Computed values

With HISS, we obtain for S on O's site in monoclinic HfO2 (P21/c) (on the O site with 3 Hf neighbours at a mean 2.08 Å, net spin 1 μB at charge +1 and 0 μB at charge 0) (remark: it has rearranged away from the named sites; one charge is never the lowest (negative U)) a mass-weighted displacement ΔQ between the charge states (+1/0) of 3.04 amu^½ Å and a largest displacement of an atom between the charge states (+1/0) of 0.36 Å.